{"formula": "ZrTi2TaN4", "sg": "P2/m", "xc": "OFR2", "density of states within about 0.2 eV of the Fermi energy [states/eV per atom]": 0.424}
{"formula": "tetragonal Hf2SiAs3", "sg": "P-4m2, #115", "xc": "DFT-PBEsol", "density of states within about 0.2 eV of the Fermi energy [states/eV per atom]": 0.293, "isotropically averaged Drude plasma energy [eV]": 3.838, "ωp (basal plane) [eV]": 4.456, "c-axis Drude plasma frequency [eV]": 2.119, "ρ0λ averaged over transport directions [10⁻¹⁶ Ω m²]": 21.22, "(ρλ)_ab [10⁻¹⁶ Ω m²]": 16.41}
{"formula": "cubic TaCo2Ga", "sg": "Fm-3m, #225", "case": "(001) in-plane biaxial strain of -3.6%, no out-of-plane cell relaxation", "xc": "DFT (LDA)", "density of states within about 0.2 eV of the Fermi energy [states/eV per atom]": 0.953, "mean Fermi speed [10⁵ m/s]": 2.148, "spin polarization near the Fermi level [%]": -3.88, "largest on-site spin moment [μB]": 0.444}
{"formula": "tetragonal Ti4PtPd", "sg": "P4/mmm, #123", "xc": "AM05", "density of states within about 0.2 eV of the Fermi energy [states/eV per atom]": 0.604}
{"formula": "orthorhombic NbZr3", "sg": "Pmm2, #25", "case": "in the HfZr3 lattice", "xc": "SOGGA", "density of states within about 0.2 eV of the Fermi energy [states/eV per atom]": 1.475, "mean Fermi speed [10⁵ m/s]": 3.135}
{"formula": "hexagonal LiZr3", "sg": "P6_3/mmc, #194", "xc": "DFT (LDA)", "remark": "doubtful: the average over energy may be far from the value at the Fermi level itself, and can even change the other way", "density of states within about 0.2 eV of the Fermi energy [states/eV per atom]": 1.347}
{"formula": "trigonal Ag2Sn3", "sg": "P-3m1, #164", "xc": "DFT-PBEsol", "density of states within about 0.2 eV of the Fermi energy [states/eV per atom]": 0.428, "stiffness matrix element C11 [GPa]": 69.45, "stiffness matrix element C12 [GPa]": 66.15, "stiffness matrix element C13 [GPa]": 60.47, "stiffness matrix element C33 [GPa]": 72.71, "stiffness matrix element C44 [GPa]": 0.72}
{"formula": "tetragonal SrRhSn", "sg": "P4/nmm, #129", "case": "uniaxially strained by +3% along [110]", "xc": "r2SCAN+rVV10", "density of states within about 0.2 eV of the Fermi energy [states/eV per atom]": 0.804, "energy difference ΔE with respect to the unstrained lattice [meV atom⁻¹]": 4.151, "uniaxial stress (+ tensile, − compressive) [GPa]": 1.431}
{"formula": "Heusler MnRh2Ge", "sg": "Fm-3m, #225", "xc": "DFT-HSE06", "density of states within about 0.2 eV of the Fermi energy [states/eV per atom]": 0.246, "spin polarization near the Fermi level [%]": 82.32, "largest on-site spin moment [μB]": 4.183}
{"formula": "ScRh3", "sg": "Pm-3m", "case": "on the lattice of TaRh3", "xc": "WC", "density of states within about 0.2 eV of the Fermi energy [states/eV per atom]": 0.901, "mean Fermi speed [10⁵ m/s]": 4.067}
{"formula": "tetragonal IrNiCu", "sg": "I4mm, #107", "case": "at 2.5 GPa", "xc": "DFT-r2SCAN", "density of states within about 0.2 eV of the Fermi energy [states/eV per atom]": 1.218, "mean Fermi speed [10⁵ m/s]": 2.746}
{"formula": "tetragonal Mg2RuPtCu4", "sg": "I4/mmm, #139", "xc": "PBEsol+SOC", "density of states within about 0.2 eV of the Fermi energy [states/eV per atom]": 0.583, "largest on-site spin moment [μB]": 0.218, "magnitude of the largest atomic orbital magnetic moment [μB]": 0.010}
{"formula": "orthorhombic Zr2HfN3", "sg": "Immm, #71", "case": "in the Zr2NbN3 lattice", "xc": "DFT-PBEsol", "density of states within about 0.2 eV of the Fermi energy [states/eV per atom]": 0.308, "isotropically averaged Drude plasma energy [eV]": 8.594, "ρ0λ averaged over transport directions [10⁻¹⁶ Ω m²]": 6.816}
{"formula": "tetragonal Ca4Ag", "sg": "I4/m, #87", "xc": "DFT (LDA)", "density of states within about 0.2 eV of the Fermi energy [states/eV per atom]": 1.038, "G_VRH [GPa]": 7.34, "E_Hill [GPa]": 19.98, "stiffness matrix element C11 [GPa]": 31.51, "stiffness matrix element C12 [GPa]": 22.80, "stiffness matrix element C13 [GPa]": 14.52}
{"formula": "tetragonal TaTi2Ru", "sg": "P4/mmm, #123", "xc": "DFT-HSE06", "density of states within about 0.2 eV of the Fermi energy [states/eV per atom]": 0.733, "mean Fermi speed [10⁵ m/s]": 4.291}
{"formula": "tetragonal rutile vanadium(IV) oxide", "xc": "BEEF-vdW", "density of states within about 0.2 eV of the Fermi energy [states/eV per atom]": 0.536, "spin polarization near the Fermi level [%]": 99.55, "largest on-site spin moment [μB]": 1.074}